α-cristobalite SiO2(101) surface with 4.9 single silanol groups per nm², band of the O-H stretch of hydrogen-bonded OH bonded to Si (the higher in wavenumber of 2 such; one mode per cell) at the reacting site after the step Si-O-H* + HfCl4 → Si-O-HfCl3* + HCl (earlier: SiCl4 binds at O-H and loses Cl as HCl, then H2O replaces the grafted group's Cl with OH, releasing HCl (three times)), 1.6 nm² cell
functional: r2SCAN+rVV10
remark: the product may have lower forms
mean length of the stretching bonds: 0.974 Å
Cartesian force constant between the bond's two atoms (along the bond): 43.6 eV/Å²
hydrogen-bond length from H to O: 1.93 Å

Ir (space group Fm-3m), cleavage through a sheet of Cd on Ir sites in the (111) plane, 3.91 Cd per nm² or 1 per 4 primitive cells of the plane, neutral cell, cut between atomic planes 2.22 Å apart
functional: RPBE on rescaled r2SCAN geometries
remark: not checked against measurements
change in the rigid work of separation per Cd atom (from the pure crystal's): -0.78 eV
peak traction (in rigid separation, estimated at r2SCAN's peak opening): 32.2 GPa
relative change in the peak traction (from the pure crystal's, estimated at r2SCAN's peak opening): -13.8 %

a single Ta adatom on Ti(0001) under 3% of biaxial compression
functional: PBEsol
remark: not checked against measurements; the program warned about an electronic state; the clean slab's structure differs between functionals
hopping diffusion barrier in the easiest direction: 0.125 eV

Al(CH3)3 adsorbed on Al-terminated RuAl(100) precovered with 13.0 F per nm², 1.07 nm² cell
functional: rev-vdW-DF2
remark: this method missed its lab check on clean surfaces; the surface itself rearranges; the layer rearranges into a higher form than its reference, and a lower one may exist
adsorption energy (negative if bound): -1.16 eV

HfO2 (space group Pca21), C on O's site next to N on O's site, charge +3, at a 3-fold site of O, C1 symmetry, local vibrational mode: the 2nd highest of 2
functional: r2SCAN
remark: its lab check passed, but had no case like this; the structure may be metastable in r2SCAN
isotope shift of the harmonic wavenumber (¹⁵N in place of ¹⁴N at the defect's N): -12.6 cm-1
isotope shift of the harmonic wavenumber (¹³C in place of ¹²C at the defect's C): -10.7 cm-1
isotope shift of the harmonic wavenumber (¹⁸O in place of ¹⁶O at an O 1.45 Å from the defect's C): -4.7 cm-1

amorphous In-Ga oxide (In:Ga = 1:5), O atom (bonded to 3 Ga; 3.53 Å from the defect) at interstitial H (charge -1; as a hydroxyl; nearest metals Ga at 2.2 Å, Ga at 2.3 Å, Ga at 2.3 Å, Ga at 2.6 Å and Ga at 2.7 Å)
functional: r2SCAN
remark: not checked against measurements; a learned potential made the glass; metals trap two of the electrons, and in HSE06 such forms are almost never as stable as charge +1; includes a lasting rearrangement of the glass; without the cell's charged background, about 0.2 eV higher per unit of positive charge; with the core hole its sign may differ
initial-state O 1s binding-energy shift (relative to its element's mean in the defect-free film): -0.54 eV
initial-state O 1s binding-energy shift (relative to the same atom without the defect): -0.04 eV

IrO2(101)/PbZr0.5Ti0.5O3(001)/IrO2(101) capacitor (P4mm film, O-terminated electrodes) under short-circuit conditions, 11 cation planes thick, ending in (Zr,Ti)O2, ordered alloy, rutile IrO2 strained to fit the film, abrupt single-domain model
functional: r2SCAN+rVV10
remark: not checked against measurements; the electrode is strained by up to 5.9%; an electrode reconstructed
out-of-plane polarization in the film's middle as a share of the bulk's: 72 %

O vacancy near the interface of orthorhombic HfO2(100) on amorphous SiO2, 5.0 Å into the amorphous SiO2 from interface 1, total charge 0, reaction: Si-Si + H2O → Si-OH + H-Si
functional: RPBE
remark: one path at one site in one model; may include a change elsewhere in the stack; the products have a lower arrangement; the start differs between HSE06 and r2SCAN; not checked against measurements
reaction energy (final less initial state): -1.01 eV

the reaction SiH3OCH3* → SiH2OCH3* + H* on Si-terminated ZrSi2(021) (axes c < a < b)
functional: optB88-vdW//rev-vdW-DF2
remark: not checked against measurements
reaction energy (each species adsorbed separately): -1.16 eV

a-InGaZnO4 at a low density of 5.24 g/cm³, O atom (bonded to 2 Ga and 1 Zn; 2.99 Å from the defect) at an O vacancy holding two H (charge 0; as two H on metals; the missing O was bonded to 1 In, 1 Ga and 1 Zn; nearest metals Ga at 1.7 Å, Zn at 2.0 Å, In at 2.6 Å, Zn at 3.0 Å and In at 3.6 Å)
functional: r2SCAN
remark: such values missed their lab check; a learned potential made the glass; includes a lasting rearrangement of the glass
quadrupole coupling C_Q of ¹⁷O: 5.02 MHz
field-gradient asymmetry η: 0.48

ordered Mg0.75Cd0.25Te (space group #215), substitutional Sb on the Mg site (Sb_Mg), an ordered alloy
functional: r2SCAN+rVV10
Bader charge of the Sb atom (defect charge +2): 0.65 e
Bader charge of the Sb atom (defect charge +1): 0.68 e
Bader charge of the Sb atom (defect charge 0): 0.43 e
Bader charge of the Sb atom (defect charge -1): -0.03 e

decomposition of surface-bound Ni(CO) to Ni* and CO* on Al-terminated NiAl (100)
functional: RPBE//rev-vdW-DF2
remark: the barrier may be too low, as DFT didn't follow the whole path
activation barrier from the adsorbed reactant: 1.10 eV

near-interfacial V_O in an amorphous La2O3/HfO2 bilayer, both layers amorphous, 5.4 Å into the amorphous HfO2 from interface 1, at a site bonded to 3 Hf
functional: TASK
remark: one site in one model; a metastable level in HSE06; not converged with the cell's size; a lower structure may be missing; the same calculation in HSE06 missed its lab check
transition level above valence band of amorphous La2O3 (+2/+1): 3.61 eV

diamond cubic silicon, complex formed by interstitial Li and a Zn substitutional (Li_i–Zn_Si), charge 0, spin 1/2, about C1 symmetry, nucleus: Zn with 4 Si at 2.31 to 2.50 Å and 1 Li at 2.38 Å, part of the defect, 2.5 Å from the atom with the most spin
functional: DD-PBE0 on HSE06 geometries
remark: probably depends on the cell's size; the isotropic part lacks core polarization
isotropic ⁶⁷Zn hyperfine coupling a: -7.10 MHz
axial ⁶⁷Zn hyperfine coupling b (A∥ = a + 2b): 6.07 MHz

amorphous Ga-Zn oxide (Ga:Zn = 1:1), Ga atom (with a share of the trapped electrons; neighbours O at 1.87, 1.92 and 2.12 Å; nearest metal Ga at 2.59 Å; 4.32 Å from the defect) at interstitial H (charge -1; as a hydroxyl; nearest metals Zn at 2.2 Å, Zn at 2.4 Å, Ga at 2.5 Å, Ga at 3.0 Å and Ga at 3.0 Å)
functional: r2SCAN
remark: a learned potential made the glass; metals trap two of the electrons; includes a lasting rearrangement of the glass
gain of s electrons in the atom's sphere (relative to the same atom without the defect): 0.11

rhombohedral barium titanium oxide, substitutional Mg on the Ba site (Mg_Ba)
functional: r2SCAN
distance from the Mg atom to its nearest neighbour, O (charge +2): 2.04 Å
displacement of the Mg atom from the lattice site (charge +2): 0.81 Å
distance from the Mg atom to its nearest neighbour, O (charge 0): 2.06 Å
displacement of the Mg atom from the lattice site (charge 0): 1.02 Å

amorphous Ga-Zn-O with Ga:Zn = 2:1, O atom (bonded to 3 Ga; 3.19 Å from the defect) at an O vacancy holding one H (charge -1; as H on metal; the missing O was bonded to 3 Ga; nearest metals Ga at 1.6 Å, Ga at 1.7 Å, Ga at 2.2 Å, Zn at 3.3 Å and Ga at 3.5 Å)
functional: HSE06 on r2SCAN geometries
remark: such values missed their lab check; a learned potential made the glass; metals trap two of the electrons
quadrupole coupling C_Q of ¹⁷O: 5.69 MHz

one Si atom on free-standing graphene with a four-atom hole (one C and its three neighbours)
functional: r2SCAN+rVV10
remark: barely checked against measurements
binding energy (at its deepest site, against the free atom, positive if bound): 4.29 eV
energy relative to an adatom on the pristine sheet (at its deepest site): -3.72 eV

galena (lead sulphide), substitutional Mg on the Pb site (Mg_Pb), with the pure elements as reservoirs
functional: HSE06
remark: not checked against measurements
formation energy with Fermi level in mid gap: -1.60 eV
most stable charge with Fermi level in mid gap: 0.00 e
formation energy with Fermi level at valence band top (charge 0): -1.60 eV

near-interfacial arsenic vacancy in the HfO2/GaAs(110) system, 3.1 Å into the GaAs from interface 1, the upper (110) face of GaAs against HfO2, at a site bonded to 4 Ga
functional: HSE06
remark: one site in one model; the defect moves or rebonds away from this site; not converged with the cell's size; this method missed its lab check
effective correlation energy U (charge -2): -0.49 eV

a free-standing (110) film of 6 cation layers cut from non-polar orthorhombic (Pbcn) ZrO2, indexed on a 5.0 × 5.6 × 5.2 Å cell, bare, held to its symmetry
functional: r2SCAN+rVV10
remark: not checked against measurements; the Pbcn crystal isn't quite a minimum; keeps its phase only while its symmetry is held
spacing between cation layers 1 and 2 (counted from the surface, mean of both faces): 3.745 Å
spacing between cation layers 2 and 3 (counted from the surface, mean of both faces): 3.739 Å
spacing between cation layers 3 and 4 (counted from the surface, mean of both faces): 3.750 Å

O vacancy with 2 N in place of 2 O beside it near the interface of amorphous HfO2 on monolayer MoS2, 1.1 Å into the amorphous HfO2 from interface 1
functional: HSE06+D3(BJ)
remark: one site in one model; one charge is only metastable; involves a charge at which two N have bonded as N2 or its anion; the defect moves or rebonds away from this site; includes a wider rearrangement of the stack; this method missed its lab check
transition level above valence band of monolayer MoS2 (+3/+2): 2.43 eV
transition level above valence band of monolayer MoS2 (+2/+1): 2.42 eV

reaction Rh(EtCp)(chd)* → Rh(chd)* + (EtCp)* on Rh(211) precovered with 1.1 (EtCp) per nm², 1.78 nm² cell, chd: 1,3-cyclohexadiene
functional: r2SCAN+rVV10//rev-vdW-DF2
remark: the same calculation in rev-vdW-DF2 missed its lab check on clean surfaces' barriers; DFT didn't follow the whole path; the slab's lower magnetic state isn't used; the clean surface's value is doubtful
energy of the transition state less that on the clean surface, both relative to the gas: 0.33 eV

ordered In0.5Al0.5P (space group #115), interstitial Pd (Pd_i)
functional: DD-RSH-CAM
remark: a lower state may be missing; less sure for a partly filled d or f shell; this method missed its lab check
transition level above valence band (+1/0): 0.15 eV
transition level below conduction band (+1/0): 2.23 eV